* In4PSb3 (space group R3m): HSE06 calculated E_g 0.00 eV
* Ga8PAs5Sb2 (space group R3m): HSE06 CBM effective mass 0.06 m_e
* BiMgSbF12 (space group P1), biaxially strained by +3% in the (001) plane, cell otherwise fixed: HSE06+D3(BJ) calculated E_g 5.26 eV
* Zn2Au2MgSr (space group P-3m1): PET-OMat-S (machine-learned potential) modulus of rigidity (Hill average) 23.12 GPa, polycrystalline Young's modulus (Hill) 60.88 GPa, elastic constant C11 110.9 GPa, elastic constant C12 58.44 GPa, elastic constant C13 32.92 GPa, elastic constant C33 61.87 GPa
* NiAlW2 (space group Pmm2): r2SCAN+rVV10 V/N 14.2 Å³/atom
* PdF4 (space group Fdd2), biaxially strained by +2.4% in the (001) plane, cell otherwise fixed: MACE-MPA-0+D3(BJ) (machine-learned potential) E_strain 5.377 meV/atom, average in-plane normal stress (+ tensile, − compressive) 2.655 GPa
* CSi7 (space group Cm): PBEsol V/N 17.2 Å³/atom
* LaPO3 (space group R3m): HSE06 calculated E_g 4.80 eV
* GeBi4Te7 (space group P-3m1), (0001) in-plane biaxial strain of -2%: GFN1-xTB (tight binding) V/N 28.5 Å³/atom
* Ca3SeC3 (space group P-6m2), uniaxially strained by -0.75% along [0001]: PBEsol lowest zone-center optical phonon frequency (negative if imaginary) 80.20 cm⁻¹
* Zn2HgMg2Te5 (space group R3m), under 0.5 GPa: PET-OMAD-S (machine-learned potential) (remark: without LO-TO splitting) maximum zone-center phonon frequency (no LO-TO splitting) 281 cm⁻¹
* L12 TiAl3 (space group Pm-3m): AM05 V/N 15.4 Å³/atom
* ZnCuAgSiSe4 (space group I-4), (100) in-plane biaxial strain of -1%: HSE12 calculated minimum direct band gap 1.797 eV, E_strain 1.019 meV/atom, average in-plane normal stress (+ tensile, − compressive) -0.719 GPa
* SnLa2MgO6 (space group R-3), +2.4% [0001] uniaxial strain, lateral dimensions fixed: optPBE-vdW E_strain 4.681 meV/atom, uniaxial normal stress (compression negative) 4.910 GPa
* InAl3P2Sb2 (space group Cm), -1% biaxial strain in the (001) plane: r2SCAN (remark: without LO-TO splitting) maximum zone-center phonon frequency (no LO-TO splitting) 434 cm⁻¹
* AlAuS2 (space group P2/c), uniaxially strained by +1.5% along [001]: PBEsol lowest zone-center optical phonon frequency (negative if imaginary) 46.99 cm⁻¹